Calculations on Sr4As2O (I4/mmm) with r2SCAN+rVV10 and r2SCAN yield a mean LO phonon frequency ωLO of 24 meV.
With DFT (r2SCAN), we obtain for calcium indium phosphide (Ca3In2P4) (Pnnm, no. 58) a mean LO phonon frequency ωLO of 31 meV.
With DFT (r2SCAN), we obtain for SnGeO3 (R-3, no. 148) a mean LO phonon frequency ωLO of 38 meV.
With r2SCAN+rVV10 and r2SCAN, we obtain for sulvanite-type Cu3NbTe4 a mean LO phonon frequency ωLO of 17 meV.
Calculations on Zn2SiO4 phase III with DFT (r2SCAN) yield a mean LO phonon frequency ωLO of 66 meV.
With DFT (r2SCAN), we obtain for zinc hafnium nitride (ZnHfN2) (P3m1, no. 156) a mean LO phonon frequency ωLO of 73 meV.
With DFT (r2SCAN), we obtain for LaSb5O12 (R-3m) a mean LO phonon frequency ωLO of 58 meV.
Calculations on nickel scandium oxide (Ni2Sc2O7) (Fd-3m, no. 227) with r2SCAN+U yield a mean LO phonon frequency ωLO of 50 meV.
Calculations on ZnAlBS4 (I-4, no. 82) with DFT (r2SCAN) yield a mean LO phonon frequency ωLO of 46 meV.
With DFT (r2SCAN), we obtain for AgCNH2S2 (I-42d, no. 122) a mean LO phonon frequency ωLO of 22 meV.
With r2SCAN+rVV10 and r2SCAN, we obtain for 4H-SnS2 a mean LO phonon frequency ωLO of 37 meV.
With r2SCAN+U, we obtain for La2Ni2O5 (P42/m) a mean LO phonon frequency ωLO of 50 meV.
Calculations on BaAg2SiSe3S (P1, no. 1) with r2SCAN+rVV10 and r2SCAN yield a mean LO phonon frequency ωLO of 19 meV.
Calculations on ordered Cd0.5Zn0.5Se (P3m1, no. 156) with r2SCAN+rVV10 and r2SCAN yield a mean LO phonon frequency ωLO of 28 meV.
Calculations on Ag6TeO6 (R-3) with DFT (r2SCAN) yield a mean LO phonon frequency ωLO of 27 meV.
Calculations on Zn3ScGaO6 (R3m) with DFT (r2SCAN) yield a mean LO phonon frequency ωLO of 70 meV.
Calculations on BaCuScTe2Se (Cmcm, no. 63) with r2SCAN+rVV10 and r2SCAN yield a mean LO phonon frequency ωLO of 23 meV.
With DFT (r2SCAN), we obtain for ordered Cd0.5Zn0.5Se0.5S0.5 (R3m, no. 160) a mean LO phonon frequency ωLO of 32 meV.
With DFT (r2SCAN), we obtain for Sr4GeN4 (C2/c, no. 15) a mean LO phonon frequency ωLO of 51 meV.
With r2SCAN+rVV10 and r2SCAN, we obtain for spinel Lu2MgSe4 a mean LO phonon frequency ωLO of 28 meV.
Calculations on potassium phosphide (K2P3) (Fmmm, no. 69) with r2SCAN+rVV10 and r2SCAN yield a mean LO phonon frequency ωLO of 22 meV.
Calculations on RhPS (P2_13, no. 198) with DFT (r2SCAN) yield a mean LO phonon frequency ωLO of 48 meV.
With DFT (r2SCAN), we obtain for ordered Sn0.25Ge0.75O2 (Immm, no. 71) a mean LO phonon frequency ωLO of 78 meV.
Calculations on h-MgO (P63/mmc) with DFT (r2SCAN) yield a mean LO phonon frequency ωLO of 86 meV.